Calculated properties

Task: estimate the r2SCAN result for BaMg2 [P63/mmc].
Answer: real permittivity ε′ at 633 nm -9.3 and imaginary part of the dielectric constant at a wavelength of 633 nm 9.3

As measured, TlI (Pm-3m) has a refractive index of 2.78 (cubic, at 589 nm). As measured, TlI (Cmcm) has an electronic permittivity of 7.7 (square of refractive index, labelled sodium D line).
Q: What does r²SCAN shifted to the HSE06 gap + SOC give for CsCl-type TlI [Pm-3m]?
A: The static refractive index n(0) is 2.65, the optical permittivity ε_opt is 7.01, the RI at 589 nm is 3.02, the direct optical absorption onset E_onset at 1 μm⁻¹ is 2.23 eV, the theoretical optical absorption onset relative to E_g is 0.92 eV and the direct optical absorption onset E_onset at 10 μm⁻¹ is 2.82 eV.